{"compound": "zinc blende Al0.75Sc0.25N with Si on 2.08% of the cation sites and C on 2.08% of the anion sites", "system": "stress-free, one quasi-random Al35Sc12SiCN47 cell", "method": "HSE06 on r2SCAN+rVV10 geometries", "remark": "this method missed its lab check", "calculated VBM–CBM gap (counting any defect levels) [eV]": 3.41}
{"compound": "SiCl2F* → SiCl2* + F* step on ZrSi2(021) with Si termination and axes c < a < b", "method": "harmonic transition-state theory on r2SCAN+rVV10//rev-vdW-DF2", "remark": "the same calculation in rev-vdW-DF2 missed its lab check on barriers", "base-10 logarithm of the forward reaction rate constant in s⁻¹ at 200 °C": 0.9, "base-10 logarithm of the forward reaction rate constant in s⁻¹ at 300 °C": 2.9, "base-10 logarithm of the forward reaction rate constant in s⁻¹ at 400 °C": 4.3, "log10 of the backward rate constant in site⁻¹ s⁻¹ at 300 °C and unit coverages": 1.6}